DFT results

r²SCAN gives In3Ga3As2Sb4 (space group P3m1) (lattice parameters set to In3Al3As2Sb4 values) a lowest Γ-point phonon frequency excluding acoustic modes (imaginary reported as negative) of 26.43 1/cm.
HSE12s predicts that wolframite indium tantalate (space group P2/c) ((001) in-plane biaxial strain of -1%) has a lowest Γ-point phonon frequency excluding acoustic modes (imaginary reported as negative) of 115.5 1/cm.
r²SCAN gives CaCdAsH (space group P63mc) (uniaxial [11-20] strain of +0.5%) a lowest Γ-point phonon frequency excluding acoustic modes (imaginary reported as negative) of 59.89 1/cm, a one-third of the trace of the high-frequency dielectric tensor of 8.167 and a static refractive index n(0) averaged over directions of 2.858.
rev-vdW-DF2 predicts that Sr2In (space group I4/mmm) has a lowest Γ-point phonon frequency excluding acoustic modes (imaginary reported as negative) of 80.39 1/cm.
r²SCAN+D3(BJ) gives Ba4SbTe2I (space group I4/mmm) a lowest Γ-point phonon frequency excluding acoustic modes (imaginary reported as negative) of 39.99 1/cm.
r²SCAN predicts that CaHfO3 (space group C2/m) has a lowest Γ-point phonon frequency excluding acoustic modes (imaginary reported as negative) of 114.4 1/cm, a one-third of the trace of the high-frequency dielectric tensor of 3.640 and a static refractive index n(0) averaged over directions of 1.908.
HSE06 predicts that Ti2Au3 (space group C2/m) (remark: doubtful) has a lowest Γ-point phonon frequency excluding acoustic modes (imaginary reported as negative) of 82.02 1/cm.
PBEsol predicts that Ca2Rh3Pt2B4 (space group Fmmm) has a lowest Γ-point phonon frequency excluding acoustic modes (imaginary reported as negative) of 99.03 1/cm, a λe-ph of 0.395 and an electron mean free path at 300 K of 5.702 nm.
PBEsol predicts that In4AsPBi2 (space group I-4) has a lowest Γ-point phonon frequency excluding acoustic modes (imaginary reported as negative) of 30.09 1/cm.
r²SCAN predicts that RbHgInBr6 (space group P312) (lattice parameters set to CsHgInBr6 values) has a lowest Γ-point phonon frequency excluding acoustic modes (imaginary reported as negative) of 30.37 1/cm, a one-third of the trace of the high-frequency dielectric tensor of 3.074 and a static refractive index n(0) averaged over directions of 1.753.
r²SCAN predicts that Ga5PSb4 (space group R3m) (on the lattice of In5PSb4) has a lowest Γ-point phonon frequency excluding acoustic modes (imaginary reported as negative) of 34.71 1/cm.
PBEsol gives Cd4Zn4S7Se (space group P3m1) a lowest Γ-point phonon frequency excluding acoustic modes (imaginary reported as negative) of 20.87 1/cm.